Simulation summary

r2SCAN gives the (100) surface of PbSnSTe (Pmmn) (8.7 Å film) a surface energy of 0.2 J/m².